First-principles data

We ran r2SCAN+rVV10 on the reaction H2S(g) → SH* + H* (dissociative adsorption; SH goes to the Ga atom and H to the Sb atom) at two bonded surface atoms (bare Ga and bare Sb) on bare GaSb(110) (in-plane supercell area 1.58 nm²) and found that its r(S-Ga), bond formed, in the product geometry is 2.24 Å and its r(H-Sb), bond formed, in the product geometry is 1.71 Å.